DFT results

Formula  Symmetry  Case  Theory  Calculated band gap [eV]
monoclinic Sn2TiSe4Te2  C2/m, No. 12  at 4.5 gigapascals  HSE06+D3(BJ)  0.00